compound	space group	functional	result
orthorhombic Ta2Fe3Se8	No. 55	DFT-r2SCAN	magnitude of the Fe spin magnetic moment with spin-orbit coupling 2.38 μB; magnitude of the Ta spin magnetic moment with spin-orbit coupling 0.20 μB; net spin moment μS from a spin-orbit calculation 6.22 μB per formula unit
monoclinic PuIn3Cl6	No. 14	r2SCAN+U	magnitude of the Pu spin magnetic moment with spin-orbit coupling 4.55 μB; net spin moment μS from a spin-orbit calculation 4.85 μB per formula unit
rhombohedral NpTlNa2Br6	No. 146	r2SCAN+U	magnitude of the Np spin magnetic moment with spin-orbit coupling 3.65 μB; net spin moment μS from a spin-orbit calculation 3.88 μB per formula unit
monoclinic PuMn2Na3O6	No. 12	r2SCAN+U	magnitude of the Mn spin magnetic moment with spin-orbit coupling 4.26 μB; magnitude of the Pu spin magnetic moment with spin-orbit coupling 2.55 μB
orthorhombic Fr3VCl6·4H2O	No. 71	r2SCAN+U	magnitude of the V spin magnetic moment with spin-orbit coupling 1.54 μB; net spin moment μS from a spin-orbit calculation 2.00 μB per formula unit
monoclinic PuCe2Sr3As6	No. 12	r2SCAN+rVV10	magnitude of the Pu spin magnetic moment with spin-orbit coupling 4.13 μB
tetragonal Ir3CoY2Ge4	No. 115	DFT-r2SCAN	magnitude of the Co spin magnetic moment with spin-orbit coupling 0.97 μB
orthorhombic PtNi2Co5	No. 59	DFT-r2SCAN	magnitude of the Co spin magnetic moment with spin-orbit coupling 2.00 μB; magnitude of the Ni spin magnetic moment with spin-orbit coupling 0.78 μB; magnitude of the Pt spin magnetic moment with spin-orbit coupling 0.40 μB; net spin moment μS from a spin-orbit calculation 11.09 μB per formula unit
orthorhombic CuPtCoTi	No. 47	DFT-r2SCAN	magnitude of the Ti spin magnetic moment with spin-orbit coupling 0.18 μB; magnitude of the Co spin magnetic moment with spin-orbit coupling 1.01 μB
monoclinic Np2TlRb3Te6	No. 12	r2SCAN+rVV10	magnitude of the Np spin magnetic moment with spin-orbit coupling 3.11 μB; magnitude of the Te spin magnetic moment with spin-orbit coupling 0.09 μB; net spin moment μS from a spin-orbit calculation 5.81 μB per formula unit
triclinic Au3Pd6Ni2	No. 2	DFT-r2SCAN	magnitude of the Ni spin magnetic moment with spin-orbit coupling 1.15 μB; magnitude of the Pd spin magnetic moment with spin-orbit coupling 0.15 μB; net spin moment μS from a spin-orbit calculation 3.07 μB per formula unit
CrPu(BO3)2	R-3	r2SCAN+U	magnitude of the Cr spin magnetic moment with spin-orbit coupling 2.50 μB; magnitude of the Pu spin magnetic moment with spin-orbit coupling 4.34 μB; net spin moment μS from a spin-orbit calculation 7.88 μB per formula unit
monoclinic OsNaBr6	No. 15	r2SCAN+rVV10	magnitude of the Os spin magnetic moment with spin-orbit coupling 1.52 μB
monoclinic RaVP2O8	No. 12	r2SCAN+U	magnitude of the V spin magnetic moment with spin-orbit coupling 0.80 μB
monoclinic AmGa2Cl8	No. 13	r2SCAN+rVV10	magnitude of the Am spin magnetic moment with spin-orbit coupling 6.43 μB; net spin moment μS from a spin-orbit calculation 6.87 μB per formula unit
trigonal PuAg2Cs3Cl9	No. 164	r2SCAN+U	magnitude of the Pu spin magnetic moment with spin-orbit coupling 4.08 μB; net spin moment μS from a spin-orbit calculation 3.86 μB per formula unit